Ta on Mo's site beside O on S's site in free-standing monolayer 2H-MoS2 was studied in DFT-HSE06 (remark: not checked against measurements), where its formation energy when neutral (from bcc Ta, O2 gas, bcc Mo and α-S) equals -1.73 eV.